DFT (r2SCAN) gives tetragonal TiHfGe (P4/nmm) a V/N of 17.6 A^3/atom.

DFT (r2SCAN) gives monoclinic ordered Hf0.5Zr0.5NiSiGe (Pm) (2 + 2 superlattice) a V/N of 15.5 A^3/atom.

hybrid DFT (HSE06) gives monoclinic SnPb3Te4 (C2/m) a computed energy band gap of 0.88 eV.

MVS predicts that hexagonal NiCoLa2 (P-6m2) (4 + 4 superlattice) (remark: doubtful) has a net magnetization of 0.12 μ_B/atom.

r²SCAN+D3(BJ) predicts that monoclinic KCsCAs2 (Cm) (3 + 3 superlattice) (remark: doubtful) has a me* of 1.31 m_e.

hybrid DFT (HSE06) predicts that DyCuOTe (P4/nmm) has a net magnetization of 1.25 μ_B/atom.

rVV10 predicts that CoNi3Se2S2 (P-42m) (2 + 2 superlattice) has an average DOS within approximately ±0.4 eV of the Fermi level of 0.896 states/eV per atom, a spin polarisation of the electronic states near the Fermi level of 10.63 %, a max. atomic spin moment ms of 1.132 μ_B, a MAE per atom (> 0 for easy axis) of -0.016 meV/atom, a magnetocrystalline anisotropy constant K (K > 0 for an easy axis) of -0.142 MJ/m³ and an orbital magnetic moment of the most magnetic element of 0.031 μ_B.

SCAN predicts that hexagonal ordered Zr0.5Ti0.5Te (P-6m2) (1 + 1 superlattice) has a ΔEf of -0.84 eV per atom.

PET-OMAD-S (machine-learned potential) predicts that hexagonal SnIn (P-6m2) (3 + 3 superlattice) has a V/N of 26.0 A^3/atom.

DFT (LDA) gives a sheet of GaSe a ΔEf of -0.52 eV per atom.

DFT (r2SCAN) gives tetragonal ZnMgC (P4/nmm) (1 + 1 superlattice) a threshold energy for strong absorption (10 per micrometer) of 2.692 eV, a R(589 nm) of 29.22 %, an index of refraction n for 589 nm light of 3.335, an extinction coefficient at 589 nm of 0.232, an index of refraction n for 193 nm light of 2.367 and an extinction coefficient at 193 nm of 2.224.

hybrid DFT (HSE06) predicts that trigonal MgSr2H6 (P-3m1) has a V/N of 12.0 A^3/atom.